Within r2SCAN, KNa2B3O6 [Cc] is found to have a magnetic moment of 0.0 μB/atom.